We ran ωB97X-D3(BJ) on gaseous SiF3(iPr-amd)⁺ (doublet, cation of: (N,N'-diisopropylacetamidinato)trifluorosilane) and found that its smallest F-Si-N angle is 88 degrees, its largest F-Si-N angle is 159 degrees and its N-Si-N angle is 65 degrees.